Simulation summary

With optB88-vdW, we obtain for MgSn2GeO4 in I4mm an average electron effective mass of 0.39 mₑ.

Calculations on CsKLi2Se2 in P4mm with GGA-PBEsol yield an average electron effective mass of 0.27 mₑ.